Computed values

Within r2SCAN+rVV10, PaOSCl (R3m) is found to have an E_above_hull of 8 meV/atom, a cohesive energy of the solid of 6.17 eV atom⁻¹, a ρ of 6.27 g/cc and a formation energy with SOC of -2.665 eV atom⁻¹.
Within r²SCAN, intermetallic Ni5Cu2Sn (I4/mmm, tetragonal) is found to have a spin contribution to the total magnetic moment with SOC of 0.35 μB per formula unit.